Calculated properties

Within r2SCAN meta-GGA, CdPtSi (Pnma, no. 62) is found to have a net magnetic moment of 0.00 μB per atom. Within HSE06 hybrid DFT, HgCd24Be7O32 (Cm) is found to have a net magnetic moment of 0.00 μB per atom. Pd2Zn (I4/mmm) was studied in r2SCAN meta-GGA, where its net magnetic moment equals 0.00 μB per atom. Within r2SCAN meta-GGA, Zr<sub>5</sub>Ge<sub>3</sub>C (P6<sub>3</sub>/mcm, no. 193) is found to have a net magnetic moment of 0.00 μB per atom. NiZnSi<sub>2</sub>O<sub>6</sub> (Pbca, no. 61) was studied in r2SCAN+U, where its net magnetic moment equals 0.00 μB per atom. Within r2SCAN meta-GGA, TiCu3 (P4/nmm) is found to have a net magnetic moment of 0.00 μB per atom. Within r2SCAN+D4, Sb<sub>16</sub>Te<sub>3</sub> (R-3m, no. 166) is found to have a net magnetic moment of 0.00 μB per atom. Within r2SCAN meta-GGA, Ti<sub>15</sub>MnBi<sub>16</sub>O<sub>56</sub> (P-1, no. 2) (remark: the magnetic order is undecided) is found to have a net magnetic moment of 0.03 μB per atom. Within r2SCAN meta-GGA, Tl<sub>2</sub>I<sub>3</sub>O<sub>9</sub> (P-1, no. 2) is found to have a net magnetic moment of 0.00 μB per atom. Within r2SCAN+rVV10, HgMgSeS (P3m1, no. 156) is found to have a net magnetic moment of 0.00 μB per atom. Within r2SCAN+rVV10, Ga<sub>4</sub>Rh<sub>5</sub>Fe (P4/mmm, no. 123) is found to have a net magnetic moment of 0.00 μB per atom. Within r2SCAN+rVV10, Sn<sub>4</sub>AgSe<sub>8</sub> (R-3m, no. 166) is found to have a net magnetic moment of 0.00 μB per atom. InSb<sub>3</sub>Se<sub>6</sub> (R3m, no. 160) was studied in r2SCAN+rVV10, where its net magnetic moment equals 0.00 μB per atom. Within r2SCAN meta-GGA, GaSi<sub>31</sub>O<sub>64</sub> (C2, no. 5) (remark: the magnetic order is undecided) is found to have a net magnetic moment of 0.01 μB per atom. Ag<sub>24</sub>Sb<sub>7</sub>AsS<sub>32</sub> (Cm, no. 8) was studied in r2SCANh, where its net magnetic moment equals 0.00 μB per atom. Within r2SCAN meta-GGA, rhombohedral Sb2Te3 (R-3m) is found to have a net magnetic moment of 0.00 μB per atom. LiGaPo2 (I-42d) was studied in r2SCAN meta-GGA, where its net magnetic moment equals 0.00 μB per atom. InMg<sub>2</sub>AgS<sub>4</sub> (Pmn2<sub>1</sub>, no. 31) was studied in r2SCAN meta-GGA, where its net magnetic moment equals 0.00 μB per atom. delta′-NbN was studied in DFT (PBEsol), where its net magnetic moment equals 0.00 μB per atom. Within r2SCAN+rVV10, Cd<sub>2</sub>Hg<sub>5</sub> (C2/m, no. 12) is found to have a net magnetic moment of 0.00 μB per atom. MnCa<sub>2</sub>F<sub>6</sub> (P4<sub>2</sub>/mnm, no. 136) was studied in r2SCAN+U (remark: the magnetic order is undecided), where its net magnetic moment equals 0.56 μB per atom. Within r2SCAN+U, Mo<sub>5</sub>Cu<sub>4</sub>O<sub>17</sub> (P-1, no. 2) is found to have a net magnetic moment of 0.00 μB per atom. Within revTPSS, Ti<sub>2</sub>GeSi<sub>3</sub> (Pmmn, no. 59) is found to have a net magnetic moment of 0.00 μB per atom. Within r2SCAN meta-GGA, Pd<sub>4</sub>LaSb<sub>2</sub> (P4<sub>2</sub>/mnm, no. 136) is found to have a net magnetic moment of 0.00 μB per atom.